Simulation summary

Within HSE06 on r²SCAN geometries, an H atom (neighbours Ga at 1.69 Å (which has 3 O), Zn at 1.88 Å (3 O), Zn at 1.89 Å (3 O); nearest O at 2.55 and 2.71 Å) at an O vacancy with one H 3.4 Å away (charge -1; as H on metal; the missing O was bonded to 1 Ga and 3 Zn; the metals nearest to the vacant site are Zn at 1.5 Å, Ga at 1.6 Å, Zn at 2.8 Å, Zn at 3.3 Å and Zn at 3.4 Å) in amorphous multicomponent oxide with In, Ga and Zn cations in a mole ratio of 1:1:2 (remark: such values missed their lab check, which had only other elements; a learned potential made the glass; metals trap two of the electrons, and in HSE06 such forms are almost never as stable as charge +1; the sign means little, as η is near 1) is found to have a quadrupole coupling C_Q of ²H of 0.047 MHz and a field-gradient asymmetry η of 0.96.

the Sn adatom on single-layer 1T-PtS₂ was studied in transition-state theory on HSE06//r²SCAN+rVV10 with r²SCAN+rVV10's prefactor (remark: the same calculation in r2SCAN+rVV10 missed its lab check on barriers; the program warned about an electronic state; may depend on the cell and k-mesh; assumes that the spin changes freely along the path), where its rate per path of hopping in the easiest direction (25 °C) equals 7.5e+08 s⁻¹, its rate per path of hopping in the easiest direction (100 °C) equals 4e+09 s⁻¹, its rate per path of hopping in the easiest direction (250 °C) equals 2.7e+10 s⁻¹ and its rate per path of hopping in the easiest direction (400 °C) equals 7.7e+10 s⁻¹.

Within PBEsol on HSE06 geometries, the complex formed by Ge at the Al position and C at the O position in corundum (Al₂O₃) (q = +1, S = 1, approximate C1 symmetry) (remark: such values missed their lab check; not corrected for spin contamination) is found to have a zero-field splitting D (spin-spin part only) of 18431 MHz and a size of the zero-field splitting E (spin-spin part only) of 174 MHz.

Within optB88-vdW//rev-vdW-DF2, the reaction Zr(CH3CH(CH2)CH3)F3* + H* → ZrF3* + CH3CH(CH3)CH3* on Al-terminated D023-ZrAl3(110) (remark: the same calculation in rev-vdW-DF2 missed its lab check) is found to have an activation barrier from the separately adsorbed reactants of 1.37 eV.

a Ga dangling bond (backed by three N) near the interface of SiO2 on the polar faces of GaN (0.7 Å into the GaN from interface 1, the Ga face, (0001), of GaN against SiO2, total charge 0, reaction: Ga• + H2S → Ga-SH + H) was studied in RPBE (remark: one path at one site in one model; the released atom ends up bonded, not free; not checked against measurements), where its energy of the initial state relative to the neutral dangling bond alone and H2S in the gas equals 1.03 eV and its energy of the final state relative to the neutral dangling bond alone and H2S in the gas equals 1.68 eV.

Ni₂Si (amorphous) (MQ structure, ferromagnetic initial magnetization) was studied in LDA on PBEsol geometries (remark: a learned potential made the glass), where its density of states at the Fermi level equals 0.50 states/(eV atom) and its energy above the Pnma crystal equals 0.145 eV/atom.

An O atom (bonded to 3 In; to 4 In without the defect; 2.38 Å from the defect) at an O vacancy holding one H (charge -1; as H on metal; the missing O was bonded to 4 In; nearest metals In at 1.5 Å, In at 2.1 Å, In at 2.2 Å, In at 2.5 Å and Zn at 3.7 Å) in amorphous multicomponent oxide with In, Ga and Zn cations in a mole ratio of 5:1:6 was studied in r²SCAN (remark: not checked against measurements; a learned potential made the glass; it may ionize in a larger cell; metals trap two of the electrons, and in HSE06 such forms are almost never as stable as charge +1; without the cell's charged background, about 0.2 eV higher per unit of positive charge; with the core hole its sign may differ), where its initial-state O 1s binding-energy shift (relative to its element's mean in the defect-free film) equals 0.35 eV and its initial-state O 1s binding-energy shift (relative to the same atom without the defect) equals 0.32 eV.

thermal ALD of CoSi2 on Co/Si-terminated CoSi2(110) from Co(iPr-amd)2, then Si2Cl6, then H2 (doses: 10 Pa for 2 s then 100 Pa for 10 s then 100 Pa for 10 s, with 5 s purges, iPr-amd: N,N'-diisopropylacetamidinate) was studied in a mean-field microkinetic model on RPBE//rev-vdW-DF2 (worse than guessing on published processes) (remark: this model missed its lab check; the precursor already loosens a ligand as it lands; the model has no sink for the precursor's carbon, so any that stays limits growth; the precursor may be bound too weakly, as this method favours another spin; no growth of CoSi2; that may be false, as this functional puts deposition too far uphill), where its net Co growth per cycle (100 °C) equals 0.00 atoms/nm², its net Si growth per cycle (100 °C) equals 0.00 atoms/nm², its net Co growth per cycle (200 °C) equals 0.00 atoms/nm², its net Si growth per cycle (200 °C) equals 0.00 atoms/nm², its net Co growth per cycle (300 °C) equals 0.00 atoms/nm² and its net Si growth per cycle (300 °C) equals 0.00 atoms/nm².

The etch step (*N)2(*NH)SiH + HF(g) + NH3(g) → (*N)2SiHF···*NH2 + NH3(g) (HF adding across the Si-N back bond (to *NH), with NH3 as the proton's relay) on β-Si₃N₄ (0001) slab, Si-H coverage 6.0 nm⁻² and NH coverage 6.0 nm⁻² (1.50 nm² surface cell) was studied in HSE06-D3(BJ)//r²SCAN+rVV10 (remark: not checked against measurements), where its co-adsorption energy of both molecules before reaction (negative if bound) equals -1.11 eV, its reaction energy (from the separated reactants to the separated products) equals 0.09 eV, its reaction energy (from the separated reactants to the adsorbed products, before desorption) equals -0.12 eV and its desorption energy of the gaseous product equals 0.21 eV.

Within r²SCAN, a Zn atom (bonded to 4 O; to 5 O without the defect; 2.06 Å from the defect) at an O vacancy (charge +2; the missing O was bonded to 2 Ga and 1 Zn; nearest metals Zn at 2.1 Å, Ga at 2.1 Å, Ga at 2.5 Å, Ga at 3.1 Å and Ga at 3.7 Å) in amorphous gallium-zinc oxide (1:1 Ga:Zn) (remark: not checked against measurements; a learned potential made the glass; includes a lasting rearrangement of the glass; without the cell's charged background, about 0.2 eV higher per unit of positive charge; with the core hole its sign may differ) is found to have an initial-state Zn 1s binding-energy shift (relative to its element's mean in the defect-free film) of -0.14 eV and an initial-state Zn 1s binding-energy shift (relative to the same atom without the defect) of -0.17 eV.

monoclinic HfO₂, space group P21/c, with La on 6.25% and Nb on 6.25% of cation sites (in-plane lattice fixed to the polar phase's (001) plane at +2% biaxial strain, most stable orientation of this phase, one Hf₂₈La₂Nb₂O₆₄ special quasirandom structure) was studied in HSE06 on r²SCAN+rVV10 geometries (remark: not checked against measurements), where its energy relative to the polar Pca21 film equals -74.7 meV per formula unit.

gaseous Ge(OMe)4 (name: tetramethoxygermane) was studied in binary-encounter-Bethe (BEB) theory on G0W0 levels//ωB97X-D3(BJ) (remark: not checked against measurements), where its electron energy at the peak of the ionization cross section equals 82 eV.

Within r²SCAN+rVV10 with HSE06 band edges, Al at the Sb position in orthorhombic Sb₂S₃ (4c Wyckoff site, 5 S neighbors, mean distance 2.70 Å) (remark: a further charge may be stable; a charge may not be stable; a lower state may be missing) is found to have a highest stable charge of 0.00 e and a lowest stable charge of -2 e.

The reaction (O)2GaMe* + H2O → (O)2Ga(OH)* + CH4 (co-reactant's ligand exchange; following O-H* + GaMe3 → O-GaMe2* + CH4 and then O-H* + O-GaMe2* → (O)2GaMe* + CH4; the grafted Ga is bonded to two O of the surface) on amorphous SiO₂ with 4.1 × 10¹⁴ OH groups/cm² (1.45 nm² supercell) was studied in r²SCAN+rVV10 (remark: one patch of a glass that a learned potential made), where its length of the new Ga-O bond in the product equals 1.80 Å.

V_Ga close to the coherent Al₀.₅Ga₀.₅N/GaN(0001) heterointerface, Al₀.₅Ga₀.₅N strained to GaN (1.6 Å deep on the Al₀.₅Ga₀.₅N side of interface 1 with Ga-polar (0001) GaN, 4 N neighbours) was studied in HSE (remark: one site in one model; the defect moves or rebonds away from this site; this method missed its lab check; includes rebonding), where its mass-weighted displacement ΔQ between the charge states (+3/0) equals 11.2 amu^½ Å.

The complex formed by the H interstitial and Ti at the Al position in AlN (spin-polarized, total moment 0 μB at charge state +2 and 1 μB at charge state +1, not the lowest-energy structure but a metastable one at charge state +1) was studied in HSE (remark: one charge is never the lowest (negative U); the pair isn't bound at some charges; such values missed their lab check), where its relaxation energy (charge +2, from the geometry of charge +1) equals 0.87 eV, its Huang Rhys factor (charge +2, from the geometry of charge +1) equals 11, its effective phonon energy (charge +2, along the +2/+1 configuration coordinate) equals 70 meV, its relaxation energy (charge +1, from the geometry of charge +2) equals 0.86 eV, its Huang Rhys factor (charge +1, from the geometry of charge +2) equals 12 and its effective phonon energy (charge +1, along the +2/+1 configuration coordinate) equals 64 meV.

Within ωB97M-V//ωB97X-D3(BJ), RuOF₄(g) + HN(CH₃)₂(g) → RuO(N(CH₃)₂)F₃(g) + HF(g) (remark: this method missed its lab check on transition metals' reaction enthalpies) is found to have a reaction enthalpy at 298 K of -101.6 kJ/mol, a Gibbs energy of reaction at 100 °C and 1 bar of -95.1 kJ/mol, a Gibbs energy of reaction at 200 °C and 1 bar of -93.1 kJ/mol, a Gibbs energy of reaction at 300 °C and 1 bar of -91.2 kJ/mol and a Gibbs energy of reaction at 400 °C and 1 bar of -89.4 kJ/mol.

substitutional Hf at the Ti site 5.1 Å below the Si/Ti-terminated TiSi(210) surface (a > c > b) was studied in RPBE on rescaled rev-vdW-DF2 geometries (remark: the same calculation in rev-vdW-DF2 missed its lab check on pure metals), where its substitution energy (Hf taken from solid Hf, Ti returned to solid Ti) equals 0.09 eV.

a free-standing (111) film of 6 cation layers cut from polar orthorhombic (Pca21) Hf0.5Zr0.5O2 (polar axis c, Hf and Zr in alternate planes, with 1 × (OH⁻ added on the positive face and H⁺ added on the negative face), doped with 1 Sr for Hf and 1 O vacancy per 45 Å² cell, dopants in the middle layers) was studied in LDA on r²SCAN+rVV10 geometries (remark: not checked against measurements; the doped film is only metastable; includes a rearrangement of a face), where its solution energy (taking up rock-salt SrO and giving off monoclinic HfO2) equals 0.790 eV per Sr.

Hf(CH₃O)(NH₂)₃ + NH₃ → Hf(NH₂)₄ + CH₃OH (gas-phase protonolysis) was studied in ωB97X-D3(BJ), where its Hf-N distance (new bond in the first product) equals 2.05 Å, its Hf-N Mayer bond order (new bond in the first product) equals 1.09, its Hirshfeld charge on the Hf in the first product equals 0.78 e, its H-O distance (new bond in the second product) equals 0.96 Å and its H-O Mayer bond order (new bond in the second product) equals 0.98.

Within r²SCAN, α-Ga2O3 (R-3c) with Ce on 6.25% of the Ga sites (2.6×10²¹ cm⁻³) (periodic array of neutral dopants, at the undoped r2SCAN lattice, no spin-orbit coupling) (remark: not checked against measurements; dopant states pin the Fermi level, so the carrier count is an estimate) is found to have a mean energy of the minority-spin Ce f level in the conduction band (above the valence band edge) of 6.25 eV, a bottom of the minority-spin Ce f level in the conduction band (above the valence band edge) of 5.84 eV, a top of the minority-spin Ce f level in the conduction band (above the valence band edge) of 7.26 eV, a filling of the minority-spin Ce f level in the conduction band of 0.0 % and a share on Ce of the minority-spin Ce f level in the conduction band of 88 %.

Within PBEsol ΔSCF on r²SCAN+rVV10 geometries, a C atom (in C6H18HfN3; bonded to 3 H and N; one of 6 alike) of the adsorbed product of the step O-H* + Hf(NMe2)4 → O-Hf(NMe2)3* + HNMe2 on Ge(100)-(2×1), with one OH and one H on each dimer, and every OH on the same side of the row (coverage 0.78 per nm²) (remark: not checked against measurements; the product may have lower forms) is found to have a core-level C 1s binding-energy shift (relative to C bonded to 3 H and N in gaseous Hf(NMe2)4, a mean over 8 such atoms) of -0.68 eV.

the surface step Mo(CO)₆* → Mo(CO)₅* + CO* on molybdenum/silicon-terminated tetragonal MoSi₂(110) was studied in rev-vdW-DF2 (remark: DFT didn't follow the whole path; the saddle is mainly another motion than the bond's breaking), where its Mo-C distance in the transition state (breaking bond) equals 2.08 Å, its magnitude of the transition state's imaginary frequency (rigid slab) equals 109 cm-1, its net Bader charge on the adsorbate in the transition state equals -1.10 e and its zero-point correction to the forward barrier equals -0.01 eV.

Within RPBE on r²SCAN geometries, the Hf vacancy at the cation-centered (111) coherent twin boundary in HfN in Fm3̄m (remark: not checked against measurements; the reference site may not be converged) is found to have a segregation energy (on the site nearest the fault plane, negative if bound) of 1.066 eV and a segregation energy (on the lowest site near the fault, negative if bound) of 0.258 eV.

Within ωB97M-V/C-PCM//B3LYP-D4, the aqueous cleavage of the Ga-O bond of Ga(OH)F(H2O)-OGa(OH)2(H2O) (a cluster model of Ga2O3) by HF2⁻ (3 further explicit waters, etchant at 1 mol/L, a path on which the metal first binds the new group) (remark: this method missed its lab check; includes the metal's uptake of water; the metal may hold too few waters; forms with a further bridge, which can be much lower, were left out) is found to have a Gibbs energy of the reactant complex relative to the separated reactants (25 °C) of -36.4 kJ/mol and a Gibbs energy of the first transition state relative to the separated reactants (Ga-F forms, 25 °C) of -7.8 kJ/mol.

The complex formed by Se at the As position and O at the As position in GaAs (charge +1, spin 1/2, about Cs symmetry, nucleus: Ga with 2 As at 2.46 Å and 1 Se at 2.58 Å, with the most spin) was studied in HSE (remark: this charge is never the stable one; the isotropic part lacks core polarization), where its principal ⁶⁹Ga hyperfine value (smallest in size) equals 2392 MHz, its principal ⁶⁹Ga hyperfine value (middle in size) equals 2395 MHz and its principal ⁶⁹Ga hyperfine value (largest in size) equals 2619 MHz.

the reaction Al(CH3CH(CH2)CH3)(Me-amd)* → Al(CH3CH(CH2)CH3)* + Me-amd* on Al-terminated Ni2Al3(10-11) (Me-amd: N,N'-dimethylacetamidinate) was studied in harmonic transition-state theory on r²SCAN+rVV10//rev-vdW-DF2 (remark: the same calculation in rev-vdW-DF2 missed its lab check on barriers; DFT didn't follow the whole path), where its log10 of the forward rate constant in s⁻¹ (200 °C) equals 3.8, its log10 of the forward rate constant in s⁻¹ (300 °C) equals 5.6, its log10 of the forward rate constant in s⁻¹ (400 °C) equals 6.9 and its log10 of the backward rate constant in s⁻¹ (300 °C, per site at unit coverages) equals 3.9.

Within r²SCAN+rVV10//rev-vdW-DF2, the reaction H2* + Cl* → HCl* + H* on Al-terminated Al3Ti(110) precovered with 11.4 Cl per nm² (surface cell area 1.4 nm²) (remark: the same calculation in rev-vdW-DF2 missed its lab check on clean surfaces' barriers; the surface itself rearranges; the layer rearranges into a lower form than its reference; an adsorbed state may be short-lived; the layer has a lower arrangement that the search missed; the barrier may be far too high, as the path may not begin at the reactant's lowest pose; the layer rearranges into a higher form than its reference, and a lower one may exist; may include a further rebuilding of the surface; a lower path, on which other bonds change too, may exist; a lower path may have been missed) is found to have a reverse activation barrier from the separately adsorbed products of 2.31 eV.

Within r²SCAN+rVV10, Co_6 on clean monoclinic WO₃(001) (most favorable adsorption geometry found, cluster unreacted with the surface) (remark: this method missed its lab check; may include a change of the surface itself; an atom lies within the surface; includes the cost of raising sunken adatoms to the surface) is found to have a binding energy per atom against isolated adatoms (positive if bound) of -0.65 eV and an energy to detach one atom as an isolated adatom of -0.87 eV.

Within r²SCAN+rVV10, Cs adatom on free-standing single-layer hexagonal BN with a four-atom vacancy (one N plus its three nearest neighbours) whose 6 rim atoms are singly H-terminated (at the saddle point for penetration through the sheet) is found to have a deformation energy of the sheet of 1.80 eV.

Within RPBE on r²SCAN+rVV10 geometries, one Ti atom on free-standing pristine monolayer WSe₂ in the 1H phase, under 4% biaxial tension (remark: the same calculation in r2SCAN+rVV10 missed its lab check; may not be converged) is found to have an energy relative to the free atom (at the transition state for passing through) of -1.26 eV.

Pt on Te's site in alpha-TeO2 in P41212 was studied in HSE (remark: this charge state isn't settled), where its distance from the Pt atom to its nearest neighbour, O (charge -4) equals 2.05 Å and its displacement of the Pt atom from the lattice site (charge -4) equals 0.30 Å.